At the transition-state theory on optB88-vdW//r2SCAN+rVV10 level, the reaction HfCp(NMe2)3 → C11H22HfN3* + H* (by C-H scission; HfCp(NMe2)3 = (cyclopentadienyl)tris(dimethylamido)hafnium) at a full inhibitor layer of trimethoxy(propyl)silane (bound by Si(nPr)(OMe)3 → SiC5H13O2* + CH2O* + ½ H2; 2.0 per nm²), less one molecule per cell, on clean W(110) (1.48 nm² cell, gas at 10 Pa) (remark: not checked against measurements; assumes that the H is carried off; the reference layer relaxed to a lower form; with estimated vibrations) shows a log10(r_net / s⁻¹) per site at 150 °C, competing reactions neglected of 4.1, a log10(r_net / s⁻¹) per site at 250 °C, competing reactions neglected of 3.7 and a log10(r_net / s⁻¹) per site at 350 °C, competing reactions neglected of 2.2. At the PBE0-D3(BJ)//ωB97X-D3(BJ) level, gaseous SiO2 (name: silicon dioxide) shows a VIE of 12.52 eV and an IE_ad of 12.45 eV.